First-principles data

Crystal & Symmetry & Functional & Result \\
\hline
γ-GaSe & R3m & r2SCAN+rVV10 & smallest gallium–gallium separation d_min 2.43 Å; dNN(Ga–Se) 2.46 Å \\
Sc5TiCu6 & Immm & r2SCAN & dNN(Ti–Cu) 2.60 Å; dNN(Sc–Cu) 2.71 Å \\